{"compound": "*CH₃C(O)CH₂O + *O → *CH₂C(O)CH₂O + *OH on Cu(111)", "method": "harmonic transition-state theory on optB88-vdW//rev-vdW-DF2", "remark": "the same calculation in rev-vdW-DF2 missed its lab check on barriers", "log10 of the forward rate constant in s⁻¹ (200 °C, per site at unit coverages)": 9.1, "log10 of the forward rate constant in s⁻¹ (300 °C, per site at unit coverages)": 9.5, "log10 of the forward rate constant in s⁻¹ (400 °C, per site at unit coverages)": 9.8, "log10 of the backward rate constant in s⁻¹ (300 °C, per site at unit coverages)": 9.8}
{"compound": "the reaction MoOBr3* → MoOBr2* + Br* on Mo(110) precovered with 8.9 C per nm²", "system": "1.12 nm² cell", "method": "harmonic transition-state theory on rev-vdW-DF2", "remark": "this method missed its lab check on clean surfaces' barriers; the surface itself rearranges; an adsorbed state may be short-lived; the layer has a lower arrangement that the search missed; may include a further rebuilding of the surface", "log10 of the forward rate constant in s⁻¹ (200 °C)": 12.2, "log10 of the forward rate constant in s⁻¹ (300 °C)": 12.3, "log10 of the forward rate constant in s⁻¹ (400 °C)": 12.3}
{"compound": "reaction Ir(MeCp)(chd)* → Ir(cyclo[CH2CHCHCHCHCH])(MeCp)* + H* on Ir(111) precovered with 5.0 O per nm²", "system": "1.61 nm² cell, chd: 1,3-cyclohexadiene", "method": "harmonic transition-state theory on rev-vdW-DF2", "remark": "this method missed its lab check on clean surfaces' barriers; may be too fast, as any rise to the separated fragments isn't counted", "log10 of the forward rate constant in s⁻¹ (200 °C)": 9.7, "log10 of the forward rate constant in s⁻¹ (300 °C)": 10.3, "log10 of the forward rate constant in s⁻¹ (400 °C)": 10.8}
{"compound": "CH₃CHNCH₃* dissociation to CH₃CNCH₃* + H* on Si-terminated IrSi(011) (cell axes ordered b < a < c)", "method": "harmonic transition-state theory on RPBE//rev-vdW-DF2", "log10 of the forward rate constant in s⁻¹ (200 °C)": 7.8, "log10 of the forward rate constant in s⁻¹ (300 °C)": 8.5, "log10 of the forward rate constant in s⁻¹ (400 °C)": 9.1, "log10 of the backward rate constant in s⁻¹ (300 °C, per site at unit coverages)": 5.9, "log10 of the reaction probability per collision from the gas (300 °C)": -3.1}
{"compound": "conversion of adsorbed Ti(CH₃)(NH)Cl₃ and adsorbed hydrogen into adsorbed Ti(NH)Cl₃ and adsorbed CH₄ on N/Ti-terminated TiN(100)", "method": "harmonic transition-state theory on optB88-vdW//rev-vdW-DF2", "remark": "the same calculation in rev-vdW-DF2 missed its lab check on barriers", "log10 of the forward rate constant in s⁻¹ (200 °C, per site at unit coverages)": -0.1, "log10 of the forward rate constant in s⁻¹ (300 °C, per site at unit coverages)": 2.0, "log10 of the forward rate constant in s⁻¹ (400 °C, per site at unit coverages)": 3.5, "log10 of the backward rate constant in s⁻¹ (300 °C, per site at unit coverages)": -10.7}
{"compound": "NH₂NH* → NH₂* + NH* on Rh(111)", "method": "harmonic transition-state theory on optB88-vdW//rev-vdW-DF2", "remark": "the same calculation in rev-vdW-DF2 missed its lab check on barriers", "log10 of the forward rate constant in s⁻¹ (200 °C)": 7.4, "log10 of the forward rate constant in s⁻¹ (300 °C)": 8.5, "log10 of the forward rate constant in s⁻¹ (400 °C)": 9.3, "log10 of the backward rate constant in s⁻¹ (300 °C, per site at unit coverages)": -2.9}
{"compound": "splitting of adsorbed Ta(NH)Br₄ into adsorbed TaNBr₄ and one hydrogen adatom on the nitrogen-terminated (10-11) plane of epsilon-phase TaN", "method": "harmonic transition-state theory on RPBE//rev-vdW-DF2", "log10 of the forward rate constant in s⁻¹ (200 °C)": 4.2, "log10 of the forward rate constant in s⁻¹ (300 °C)": 5.8, "log10 of the forward rate constant in s⁻¹ (400 °C)": 6.9, "log10 of the backward rate constant in s⁻¹ (300 °C, per site at unit coverages)": -2.9}
{"compound": "the reaction Nb(CH3)3Cl2* + SiH3* → Nb(CH3)3Cl* + SiH3Cl* on Si-terminated NbSi2(10-12)", "method": "harmonic transition-state theory on optB88-vdW//rev-vdW-DF2", "remark": "the same calculation in rev-vdW-DF2 missed its lab check on barriers; the barrier may be too low, as DFT didn't follow the whole path", "log10 of the forward rate constant in s⁻¹ (200 °C, per site at unit coverages)": 3.1, "log10 of the forward rate constant in s⁻¹ (300 °C, per site at unit coverages)": 5.0, "log10 of the forward rate constant in s⁻¹ (400 °C, per site at unit coverages)": 6.4, "log10 of the backward rate constant in s⁻¹ (300 °C, per site at unit coverages)": 5.4}
{"compound": "reaction MoO2Br2* + SiCl3* → MoO2Br* + SiBrCl3* on Si-terminated hexagonal MoSi2(10-11)", "method": "harmonic transition-state theory on r2SCAN+rVV10//rev-vdW-DF2", "remark": "the same calculation in rev-vdW-DF2 missed its lab check on barriers; the surface itself rearranges; a lower path, on which other bonds change too, may exist; further bonds break past the saddle", "log10 of the forward rate constant in s⁻¹ (200 °C, per site at unit coverages)": 1.2, "log10 of the forward rate constant in s⁻¹ (300 °C, per site at unit coverages)": 3.2, "log10 of the forward rate constant in s⁻¹ (400 °C, per site at unit coverages)": 4.6, "log10 of the backward rate constant in s⁻¹ (300 °C, per site at unit coverages)": 6.9}
{"compound": "surface reaction CH₃CHCH_ads → CH₂CHCH_ads + H_ads on RhAl(110), Al/Rh termination", "method": "harmonic transition-state theory on RPBE//rev-vdW-DF2", "log10 of the forward rate constant in s⁻¹ (200 °C)": 0.6, "log10 of the forward rate constant in s⁻¹ (300 °C)": 2.7, "log10 of the forward rate constant in s⁻¹ (400 °C)": 4.1, "log10 of the backward rate constant in s⁻¹ (300 °C, per site at unit coverages)": 6.0}
{"compound": "the reaction Hf(N(CH3)2)4* → Hf(N(CH3)2)3* + N(CH3)2* on Hf/N-terminated HfN(100)", "method": "harmonic transition-state theory on r2SCAN+rVV10//rev-vdW-DF2", "remark": "the same calculation in rev-vdW-DF2 missed its lab check on barriers; the program warned about an electronic state", "log10 of the forward rate constant in s⁻¹ (200 °C)": 7.3, "log10 of the forward rate constant in s⁻¹ (300 °C)": 8.3, "log10 of the forward rate constant in s⁻¹ (400 °C)": 9.0, "log10 of the backward rate constant in s⁻¹ (300 °C, per site at unit coverages)": 2.8, "log10 of the reaction probability per collision from the gas (300 °C)": 0.0}
{"compound": "surface reaction CH₃CC_ads → CH₂CC_ads + H_ads on CoAl(110), Al/Co termination", "method": "harmonic transition-state theory on rev-vdW-DF2", "remark": "this method missed its lab check on barriers", "log10 of the forward rate constant in s⁻¹ (200 °C)": 3.4, "log10 of the forward rate constant in s⁻¹ (300 °C)": 4.9, "log10 of the forward rate constant in s⁻¹ (400 °C)": 6.0, "log10 of the backward rate constant in s⁻¹ (300 °C, per site at unit coverages)": 4.8}